Computed values

RbKAl2F8 in Cmmm by DFT (LDA) (remark: doubtful: it includes the strain energy of another functional's geometry) -> energy of mixing ΔE_mix (reference states: KAlF4 and RbAlF4, both in space group P4/mbm) 1.298 meV atom⁻¹